Computed values

According to r²SCAN+rVV10, ScPoBr (Pmmn, #59) has a lattice vibrational free energy at 50 K of 21 meV atom⁻¹, a lattice vibrational free energy at 100 K of 14 meV atom⁻¹, a lattice vibrational free energy at 200 K of -15 meV atom⁻¹, a lattice vibrational free energy at 298 K of -54 meV atom⁻¹, a lattice vibrational free energy at 600 K of -220 meV atom⁻¹ and a lattice vibrational free energy at 1000 K of -499 meV atom⁻¹.
At the r²SCAN level, GdMoO4Br (P-1) (at 300 K) shows a cubic force at classical thermal amplitudes (% of harmonic) of 15, a % of heat-carrying phonon scattering from 4ph processes of 26 and a coherence contribution to lattice thermal conductivity in percent of 32.